Calculated properties

MnNiRhGa (F-43m, no. 216); r²SCAN; C11 242 GPa; C12 153 GPa; C44 113 GPa
ZrPtIn5 (P4/mmm, no. 123); r²SCAN; atomic volume 22.2 Å³/atom